First-principles data

Q: What does r2SCAN+rVV10 give for Ce2SBr2 (space group R-3m, #166)?
A: The electrons per atom (filled shells, Ce 5d) is 2.0, the electrons per atom (filled shells, Ce 4f) is 1.2, the band centre from the Fermi level (filled shells, Ce 4f) is -0.67 eV, the electrons per atom (filled shells, S 3p) is 4.4, the band centre from the Fermi level (filled shells, S 3p) is -4.94 eV and the electrons per atom (filled shells, Br 4p) is 5.3.

Task: estimate the r2SCAN result for La2CuSiN (space group P2_1/m, #11).
Answer: electrons per atom (filled shells, Si 3p) 3.3, band centre from the Fermi level (filled shells, Si 3p) -1.78 eV, electrons per atom (filled shells, N 2p) 4.0 and band centre from the Fermi level (filled shells, N 2p) -3.18 eV

Task: estimate the r2SCAN+rVV10 result for C4H12Cl4FeP (space group P6_3mc, #186).
Answer: electrons per atom (filled shells, Fe 3d) 6.0, band centre from the valence band top (filled shells, Fe 3d) -3.43 eV, electrons per atom (filled shells, C 2p) 3.6, band centre from the valence band top (filled shells, C 2p) -3.94 eV, electrons per atom (filled shells, P 3p) 2.5 and electrons per atom (filled shells, H 1s) 0.7

Task: estimate the r2SCAN+rVV10 result for ScIn4I7 (space group C2/m, #12).
Answer: electrons per atom (filled shells, Sc 3d) 1.7, electrons per atom (filled shells, In 5s) 1.9, band centre from the valence band top (filled shells, In 5s) -3.14 eV, electrons per atom (filled shells, In 5p) 1.0, electrons per atom (filled shells, I 5p) 5.3 and band centre from the valence band top (filled shells, I 5p) -2.40 eV

Q: What does r2SCAN give for PtGaCrO6 (space group P4_2nm, #102)?
A: The electrons per atom (filled shells, Pt 5d) is 7.4, the band centre from the Fermi level (filled shells, Pt 5d) is -4.47 eV, the electrons per atom (filled shells, Ga 4s) is 0.5, the band centre from the Fermi level (filled shells, Ga 4s) is -6.73 eV, the electrons per atom (filled shells, Ga 4p) is 0.7 and the band centre from the Fermi level (filled shells, Ga 4p) is -5.04 eV.

Q: What does r2SCAN+rVV10 give for ordered MgI0.5Br1.5 (space group P-3m1, #164)?
A: The electrons per atom (filled shells, I 5p) is 5.6, the band centre from the valence band top (filled shells, I 5p) is -0.90 eV, the electrons per atom (filled shells, Br 4p) is 5.7 and the band centre from the valence band top (filled shells, Br 4p) is -1.79 eV.

Task: estimate the r2SCAN result for Zr3Nb2Ge3 (space group P6_3/mcm, #193).
Answer: electrons per atom (filled shells, Ge 4p) 3.0 and band centre from the Fermi level (filled shells, Ge 4p) -3.29 eV

Q: What does r2SCAN give for La2RhCu (space group Amm2, #38)?
A: The electrons per atom (filled shells, La 5d) is 2.2, the band centre from the Fermi level (filled shells, La 5d) is -2.06 eV, the electrons per atom (filled shells, La 4f) is 0.2, the band centre from the Fermi level (filled shells, La 4f) is -1.86 eV, the electrons per atom (filled shells, Rh 4d) is 8.4 and the band centre from the Fermi level (filled shells, Rh 4d) is -2.33 eV.

Q: What does r2SCAN give for BaSr2TeO6 (space group R-3, #148)?
A: The electrons per atom (filled shells, Ba 5p) is 5.9, the band centre from the valence band top (filled shells, Ba 5p) is -10.52 eV, the electrons per atom (filled shells, Te 5s) is 0.7, the band centre from the valence band top (filled shells, Te 5s) is -8.53 eV, the electrons per atom (filled shells, Te 5p) is 1.2 and the band centre from the valence band top (filled shells, Te 5p) is -4.52 eV.

Task: estimate the r2SCAN+rVV10 result for NiSc6Br10 (space group P-1, #2).
Answer: electrons per atom (filled shells, Ni 3d) 8.7, band centre from the valence band top (filled shells, Ni 3d) -2.54 eV, electrons per atom (filled shells, Sc 3d) 1.8, band centre from the valence band top (filled shells, Sc 3d) -2.53 eV, electrons per atom (filled shells, Br 4p) 5.4 and band centre from the valence band top (filled shells, Br 4p) -4.65 eV

Task: estimate the r2SCAN result for CrAlB4 (space group Immm).
Answer: electrons per atom (filled shells, Cr 3d) 5.0, band centre from the Fermi level (filled shells, Cr 3d) -2.83 eV, electrons per atom (filled shells, Al 3p) 1.4, band centre from the Fermi level (filled shells, Al 3p) -8.92 eV, electrons per atom (filled shells, B 2p) 2.7 and band centre from the Fermi level (filled shells, B 2p) -5.91 eV

Q: What does r2SCAN give for Ta3Pt2N (space group P4_132, #213)?
A: The electrons per atom (filled shells, Ta 5d) is 3.8, the band centre from the Fermi level (filled shells, Ta 5d) is -3.07 eV, the electrons per atom (filled shells, Pt 5d) is 8.8, the band centre from the Fermi level (filled shells, Pt 5d) is -4.13 eV, the electrons per atom (filled shells, N 2p) is 4.1 and the band centre from the Fermi level (filled shells, N 2p) is -5.97 eV.

Q: What does r2SCAN give for LiPtIO6 (space group P-31c)?
A: The electrons per atom (filled shells, Pt 5d) is 7.6, the band centre from the valence band top (filled shells, Pt 5d) is -3.62 eV, the electrons per atom (filled shells, I 5p) is 1.5, the band centre from the valence band top (filled shells, I 5p) is -6.91 eV, the electrons per atom (filled shells, O 2p) is 4.9 and the band centre from the valence band top (filled shells, O 2p) is -3.38 eV.

Q: What does r2SCAN give for Ho4Rh7Ge6 (space group Im-3m, #229)?
A: The electrons per atom (filled shells, Ge 4p) is 2.8 and the band centre from the Fermi level (filled shells, Ge 4p) is -3.27 eV.

Q: What does r2SCAN+rVV10 give for C20H22CuO4 (space group P-1, #2)?
A: The electrons per atom (filled shells, Cu 3d) is 9.2, the band centre from the valence band top (filled shells, Cu 3d) is -2.35 eV, the electrons per atom (filled shells, H 1s) is 0.7, the band centre from the valence band top (filled shells, H 1s) is -5.41 eV, the electrons per atom (filled shells, C 2p) is 2.8 and the band centre from the valence band top (filled shells, C 2p) is -5.35 eV.

Task: estimate the r2SCAN result for KRhSeS (space group R3m).
Answer: electrons per atom (filled shells, K 3p) 6.0, band centre from the valence band top (filled shells, K 3p) -14.46 eV, electrons per atom (filled shells, Rh 4d) 7.9, band centre from the valence band top (filled shells, Rh 4d) -2.20 eV, electrons per atom (filled shells, Se 4p) 4.6 and band centre from the valence band top (filled shells, Se 4p) -3.04 eV